With DFT (PBE), we obtain for the (11-20) hexagonal ordered Ta0.5Nb0.5N surface (P-6m2) (8.9 Å film) a surface energy per unit area of 2.50 J m-2.
Calculations on the neutral Sb vacancy (VSb) (site 1 of 6) in trigonal ordered SbTe0.5Se0.5 (P3m1) (36-atom cell, from the pure elements) with PBE+D3(BJ) (remark: doubtful) yield an E_f of 1.34 eV.
With DFT (PBEsol), we obtain for the (100) monoclinic PdRuGe2 surface (P21) (4.8 Å film) a CBM depth below vacuum of 4.64 eV.
Calculations on trigonal Sn4SSe5Te2 (P3m1) with PBE+D3 yield a D(E) averaged from about 0.4 eV below to about 0.4 eV above E_F of 0.278 states/eV per atom.